(B<sub>3</sub>P<sub>4</sub>H<sub>16</sub>)(BF<sub>4</sub>) (P2<sub>1</sub>/m, no. 11) by r2SCAN+rVV10 -> formation energy -0.70 eV/atom
Lu<sub>2</sub>PtC (R-3m, no. 166) by r2SCAN+rVV10 -> formation energy -0.80 eV/atom
HgScO<sub>2</sub> (R-3m, no. 166) by PBEsol -> formation energy -2.20 eV/atom
HgCd<sub>2</sub>Ga<sub>2</sub>As<sub>2</sub>Se<sub>2</sub>S (Imm2, no. 44) by r²SCAN -> formation energy -0.51 eV/atom
ZnIn22SnO32 (R3m) by r2SCAN+rVV10 -> formation energy -1.69 eV/atom
Na<sub>5</sub>CuSb<sub>2</sub> (Pmma, no. 51) by HSE06+D3 -> formation energy -0.37 eV/atom
Sr<sub>2</sub>Pb (Pnma, no. 62) by HSE06 -> formation energy -0.65 eV/atom
TlSbO<sub>2</sub> (C2/c, no. 15) by r²SCAN -> formation energy -1.20 eV/atom
BaAlN (P4/nmm, no. 129) by vdW-DF3-opt2 -> formation energy -0.67 eV/atom
Sc4TiO8 (Cm) by r²SCAN -> formation energy -3.72 eV/atom
K3Na2AlGe2S8 (P-1) by r²SCAN -> formation energy -1.13 eV/atom
Al<sub>9</sub>Sb<sub>7</sub>Te<sub>3</sub> (Imm2, no. 44) by r2SCAN+rVV10 -> formation energy -0.29 eV/atom